DFT results

With SevenNet-l3i5 (machine-learned potential), we obtain for CoBiS (space group Pmn21) a mean atomic volume of 18.6 A^3/atom.
Calculations on La4AsPBr4 (space group C2/m, #12) with rVV10 yield an electronic density of states near the Fermi level (within about 0.2 eV) of 0.377 states/eV per atom.
With PET-OMAD-S (machine-learned potential), we obtain for Cu2Sn (space group P-3m1, #164) (remark: doubtful) a formation enthalpy of 0.13 eV per atom.
Calculations on Al2Ge2O7 (space group C2/m, #12) with LDA yield a me* of 0.35 mₑ.
Calculations on TiSeTe (space group P6_3mc, #186) with MS-B86bl (remark: doubtful: it includes the strain energy of another functional's geometry) yield a formation enthalpy of -0.93 eV per atom.
Calculations on Ti2Au3Ag (space group P4mm, #99) (at the lattice parameters of Sc2Au3Ag) with PBEsol yield an average nearest-neighbour interatomic distance of 2.849 Å and a mean bond length between the Ti site and its 10 nearest neighbours of 2.878 Å.
Calculations on BaTiP2S8 (space group P-3, #147) ((0001) plane strained biaxially by +3%) with HSE06 yield a calculated band gap of 1.56 eV.
With r2SCAN, we obtain for Co2RuSi2 (space group I4/mmm) (+2% biaxial strain in the (001) plane, other dimensions held) a lowest Γ-point phonon frequency excluding acoustic modes (imaginary reported as negative) of -26.40 cm⁻¹.
With HSE06, we obtain for MgHg3ZnTe5 (space group R3m) (at 3 GPa) a calculated min. direct gap of 0.755 eV.
Calculations on YCd5 (space group F-43m) with HSE06 yield a formation enthalpy of -0.12 eV per atom.
Calculations on InGa3NP2As (space group Pmm2, #25) ((001) plane strained biaxially by +1.5%) with r2SCAN (remark: without LO-TO splitting) yield a maximum zone-center phonon frequency (no LO-TO splitting) of 550 cm⁻¹.
Calculations on TaSnSe2 (space group P-6m2, #187) with PBEsol yield an electron-phonon resistivity at 300 K of 42.0 uOhm cm.
Calculations on SrMg2H6 (space group P4/mmm, #123) (P = 12 GPa) with r2SCAN yield a volume strain εV of -17.69 %.
With rVV10, we obtain for In2Ga6Se7S (space group P3m1, #156) (remark: without LO-TO splitting) a maximum zone-center phonon frequency (no LO-TO splitting) of 292 cm⁻¹.
Calculations on Na3VS2Se2 (space group Fmm2, #42) with PBEsol yield a lowest Γ-point phonon frequency excluding acoustic modes (imaginary reported as negative) of 75.31 cm⁻¹.
Calculations on RhCo4 (space group I4/m) with LDA yield a calculated band gap of 0.00 eV.